First-principles data

With PBEsol ΔSCF on r²SCAN+rVV10 geometries, we obtain for a C atom (bonded to 3 H and Si; one of 2 alike) of intact adsorbed SiMe2Cl2 on bare Ru(0001) surface (coverage 0.99 per nm²) (remark: its lab check passed, but had no case like this; at best metastable, as a reacted form is lower; the hole is probably overscreened in this small cell) an EB(C 1s) (EF = 0, calibrated to one experimental line) of 284.64 eV.
Calculations on a C atom (in C6H18N3Zr; bonded to 3 H and N; one of 2 alike) of the adsorbed product of the step O-Zr(NEtMe)3* + NH3 → O-Zr(NH2)(NEtMe)2* + HNEtMe (earlier: Zr(NEtMe)4 binds at O-H and loses NEtMe as HNEtMe) on (101) surface of α-cristobalite SiO2 with a single-silanol density of 4.9 nm⁻² (coverage 0.61 per nm²) with r²SCAN ΔSCF on r²SCAN+rVV10 geometries (remark: its lab check passed, but had no case like this; the product may have lower forms) yield a C 1s binding energy (referenced to the vacuum level of the adsorbate-free surface, calibrated to one measured line) of 290.79 eV.
Calculations on a C atom (in C12H30N4W; bonded to 3 H and C; 2.4 Å above the adsorbate-free surface's top heavy atom; one of 3 alike) of reacted W(NtBu)2(NMe2)2 (turned into C12H31N4OW (with OH from the slab, on Hf and O)) on hydroxylated monoclinic HfO2(-111), with 2.3 terminal OH and 2.3 bridging OH per nm² (coverage 0.57 per nm²) with HSE06 ΔSCF on r²SCAN+rVV10 geometries (remark: its lab check passed, but had no case like this; other products may be lower) yield a C 1s binding energy (referenced to the vacuum level of the adsorbate-free surface, calibrated to one measured line) of 289.33 eV.
Calculations on a C atom (bonded to 3 C) of intact adsorbed (1,3-cyclohexadiene)(methylcyclopentadienyl)iridium on bare Cu(111) surface (coverage 0.67 per nm²) with r²SCAN ΔSCF on r²SCAN+rVV10 geometries (remark: its lab check passed, but had no case like this; partly dissociated, with a bond stretched by over 18%) yield an EB(C 1s) (EF = 0, calibrated to one experimental line) of 284.07 eV.